DFT results

RbNaCrO3 (space group Cmcm) by r²SCAN → maximum local spin moment 2.030 μ_B
hexagonal MnPdGa (space group No. 189) by GGA-PBE → maximum local spin moment 3.680 μ_B
rhombohedral MgGd3Ni14 (space group No. 160) by PBE+U → maximum local spin moment 6.950 μ_B
monoclinic Na2FeF5 (space group No. 15) by r²SCAN → maximum local spin moment 4.280 μ_B